Simulation summary

1. low-density non-crystalline InGaZnO4 (mass density 5.53 g/cm³), O atom (neighbours Ga at 1.81 Å (which has 4 O), Ga at 1.90 Å (4 O), In at 2.14 Å (6 O)), non-defective cell, melt-quench realization 1, spectrum broadened by 1 eV, photon energies calibrated using the experimental ZnO peak: r²SCAN with a full core hole (remark: not checked against measurements; a learned potential made the glass) σ_peak (O K-edge absorption, 1st of 4 peaks) 0.92 Mb, O K-edge absorption cross section at the 2nd of 4 peaks 1.17 Mb, absolute height of the 3rd of 4 oxygen K-edge absorption peaks 0.76 Mb, peak absorption cross section σ_peak at the oxygen K edge (4th peak out of 4) 0.34 Mb